First-principles data

| crystal | space group | system | functional | result |
|---|---|---|---|---|
| Bi3(TeO6)(BO3) | P6_3, no. 173 | on the r2SCAN structure | G₀W₀@PBE | calculated min. direct gap 4.39 eV |
| monoclinic ZrO2 | P2_1/c, no. 14 | - | DFT-PBE | single-crystal elastic constant C33 264 GPa; single-crystal elastic constant C44 72.5 GPa; single-crystal elastic constant C66 115 GPa |